Computed values

formula	system	functional	remark	harmonic frequency [1/cm]	harmonic wavenumber after ¹⁶O → ¹⁸O isotopic substitution of one oxygen atom 1.59 Å from the defect's phosphorus [1/cm]
baddeleyite-type HfO2	P(Hf) defect, charge +1, C1 symmetry, local vibrational mode: the 4th highest of 4, mainly a stretch of O-P	r2SCAN meta-GGA	its lab check passed, but had no case like this; may lie within the host's longitudinal optical band	862	834